First-principles data

amorphous HfO2 with 6.7 OH per nm², reaction HfCl4 → HfCl3* + Cl* at a full inhibitor layer of butanoic acid (bound by nPrCOOH + OH* → C4H7O2* + H2O; 5.0 per nm²), 1.19 nm² cell by optB88-vdW//r2SCAN+rVV10 (remark: not checked against measurements; one patch of a glass that a learned potential made; the inhibitors move aside, over an unknown barrier; the top may be a constrained point on the way into the layer; the top of the way in, as none of the reaction's own was located) → saddle-point energy relative to the isolated reactants 0.92 eV, ΔE‡ shift of the TS level by the inhibitor (inhibited − uninhibited, best site on each) 2.93 eV
clean TiN(100), reaction [C8H17S]* + Ru(EtCp)2 → EtCp* + [C8H17S]Ru(EtCp) (Ru(EtCp)2 = bis(ethylcyclopentadienyl)ruthenium) at a full inhibitor layer of 1-octanethiol (bound by OctSH → C8H17S* + ½ H2; 5.6 per nm²), surface cell area 1.78 nm² by r2SCAN+rVV10 (remark: not checked against measurements; from a constrained structure, not a true saddle) → saddle-point energy relative to the isolated reactants 12.60 eV
clean ruthenium (0001) surface, reaction Ru(acac)2(CO)2 → Ru(acac)(CO)2* + acac* (Ru(acac)2(CO)2 = bis(acetylacetonato)dicarbonylruthenium) at a full inhibitor layer of acetic acid (bound by AcOH → C2H3O2* + ½ H2; 7.6 per nm²), surface cell area 1.57 nm² by rev-vdW-DF2//r2SCAN+rVV10 (remark: not checked against measurements; a surface atom is drawn up, over an unknown barrier; from a constrained structure, not a true saddle) → saddle-point energy relative to the isolated reactants 7.19 eV, surface reaction barrier starting from the adsorbed state 7.62 eV, ΔE‡ shift of the TS level by the inhibitor (inhibited − uninhibited, best site on each) 9.91 eV
clean tungsten (110) surface, reaction Hf(MeCp)2Me2 → C14H19Hf* + H* (by C-H scission; Hf(MeCp)2Me2 = dimethylbis(methylcyclopentadienyl)hafnium) at a full inhibitor layer of (dimethylamino)trimethylsilane (bound by SiMe3(NMe2) → SiC5H14N* + ½ H2; 2.0 per nm²), less one molecule per cell,, surface cell area 1.48 nm² by r2SCAN+rVV10 (remark: not checked against measurements; other bonds change too) → saddle-point energy relative to the isolated reactants -2.45 eV, ΔE‡ shift of the TS level by the inhibitor (inhibited − uninhibited, best site on each) 0.15 eV, reaction energy with the products still adsorbed, referenced to the separated reactants -3.21 eV
OH-terminated amorphous SiO2 (4.1 OH nm⁻²), reaction Ru(tmm)(CO)3 → Ru(tmm)(CO)2* + CO (Ru(tmm)(CO)3 = tricarbonyl(trimethylenemethane)ruthenium) at a full inhibitor layer of octylphosphonic acid (bound by OctPO3H2 + OH* → PC8H18O3* + H2O; 4.1 per nm²), less one molecule per cell,, surface cell area 1.45 nm² by HSE06-D3(BJ)//r2SCAN+rVV10 (remark: not checked against measurements; a higher saddle may lie on the way; from a constrained structure, not a true saddle; one patch of a glass that a learned potential made; the reference layer relaxed to a lower form; the slab has a lower form) → saddle-point energy relative to the isolated reactants 1.96 eV, surface reaction barrier starting from the adsorbed state 2.51 eV, ΔE‡ shift of the TS level by the inhibitor (inhibited − uninhibited, best site on each) 1.02 eV